crystal & space group & functional & minimum coincidence cell area A$_{min}$ on Si(001) (misfit ≤ 2%) [Å²] & in-plane strain for the best simple epitaxial match to the silicon (001) substrate [%] \\
\hline
Na$_3$CuTa$_4$O$_{12}$ & R3, No. 146 & r2SCAN & 59 & 1.5 \\
LaYScAlO$_6$ & Pc, No. 7 & r2SCAN & 59 & 1.0 \\